Simulation summary

Formula  Symmetry  System  Theory  Result
Mg2Sc6Fe3Co intermetallic  No. 107  -  DFT (r2SCAN)  E_form -0.03 eV atom⁻¹
SiTe  No. 36  biaxially strained by -3% in the (010) plane  GW (G₀W₀@r²SCAN)  calculated lowest direct bandgap 1.060 eV